First-principles data

r2SCAN run on Ti2NiRu in P4/mmm finished: volume-normalized absorption cross section of a small nanosphere in water (400–700 nm) = 8.1 μm²/μm³, volume-normalized absorption cross section of a small nanosphere in water (700–1350 nm) = 5.6 μm²/μm³